| Compound | Symmetry | Case | Functional | Result |
|---|---|---|---|---|
| CdSi2O5 | Pbam | - | DD-RSH-CAM with spin-orbit coupling | calculated band-gap energy 7.03 eV |
| Ba3Zn2Sb4 | C2/m | - | DFT-r2SCAN | bulk modulus 35 GPa |
| CaZn2As2 | P-3m1 | - | a model fitted to full electron-phonon transport (PBEsol, on bands fitted to HSE06's) | (S²σ)_max for electrons 26 μW/(cm K²) |
| CaSc2Se4 | Fd-3m | - | DD-r²SCANH with spin-orbit coupling | calculated band-gap energy 2.88 eV |
| MgHf3N4 | Pm-3m | (100) surface | DFT-r2SCAN | surface energy 1.61 J m-2 |
| V4WCr | Cmmm | - | DFT-r2SCAN | volume 13.6 Å³ per atom |
| Pr6IrO12 | R-3 | - | DFT-r2SCAN | volume 15.6 Å³ per atom |
| K2Cd2Si2O7 | C2221 | - | PBE0 | heat of formation -2.17 eV/atom |